First-principles data

## hafnium(IV) oxide (#29), (Si_Hf + F_O) complex, net charge +1, oxygen site of coordination number 3, defect symmetry C1
r2SCAN results
average distance between the defect Si atom and 3 neighboring O atoms: 1.630 angstrom
defect bond length d_F-Hf (shortest): 2.072 angstrom
net integrated spin magnetization: 0 μ_B